With HSE06@PBE, we obtain for the (010) Ge2N2O surface in Cmc2_1 (8.8 Å film) a calculated smallest valence-to-conduction band gap at the same k-point of 2.905 eV. With r²SCAN+D3(BJ), we obtain for TaWS2Te2 in Cm a calculated electronic band gap of 0.0 eV. With PBEsol, we obtain for ordered PdGe0.5Si0.5 in Pmc2_1 a D(E) averaged from about 0.4 eV below to about 0.4 eV above EF of 0.278 states/eV per atom. With PBEsol, we obtain for the (100) ZnCd2S2Se surface in I-4m2 (4.1 Å film) an electron affinity of 3.7 eV. Calculations on a neutral Al-site vacancy (site 1 of 3) in ordered Na0.75Li0.25AlO2 in C2 (32-atom cell, from the pure elements) with r²SCAN yield an E_form of 13.0 eV. Calculations on a nanosheet of InSe in R3m (1 layer) with SevenNet-l3i5+D3(BJ) (machine-learned potential) yield a cleaving energy of 0.3 J/m^2. With LAK, we obtain for a neutral W-site vacancy in scheelite WSrO4 in I4_1/a (24-atom cell, from the pure elements) (remark: doubtful: it includes the strain energy of another functional's geometry) an E_form of 17.6 eV. Calculations on a neutral N interstitial in RhIrO4 in Cmmm (24-atom cell) with PBE yield a D(E) averaged from about 0.4 eV below to about 0.4 eV above EF of 0.466 states/eV per atom.